DFT results

- Hf5S2Se6Te2 (P3m1, trigonal), P dopant on a Te site (site 1 of 2), 1 out of 6: HSE12s D(E) averaged from about 0.4 eV below to about 0.4 eV above EF 0.082 states/eV per atom